Computed values

near-interfacial V_O defect with one H atom added, a-ZrO2 on a-Al2O3, 5.2 Å into the a-Al2O3 from interface 1 by DFT-HSE06 (remark: one site in one model; a metastable level; includes a wider rearrangement of the stack; its depth differs with its charge; this method missed its lab check) => transition level above valence band of amorphous ZrO2 (0/-1) 4.00 eV